Calculated properties

YWN3 (yttrium tungsten nitride) in #161 | r2SCAN meta-GGA | binding energy per atom relative to free atoms (SOC included): 6.38 eV/atom
Y-Pt-Zn compound Y8PtZn2 in #12 | r2SCAN meta-GGA | binding energy per atom relative to free atoms (SOC included): 4.06 eV/atom
RbPtWO6 in Imma | r2SCAN meta-GGA | binding energy per atom relative to free atoms (SOC included): 5.00 eV/atom
La7OsCl12 (lanthanum osmium chloride) in #148 | r²SCAN+rVV10 | binding energy per atom relative to free atoms (SOC included): 4.93 eV/atom
Na6OsO6 (sodium osmium oxide) in #148 | r2SCAN meta-GGA | binding energy per atom relative to free atoms (SOC included): 3.97 eV/atom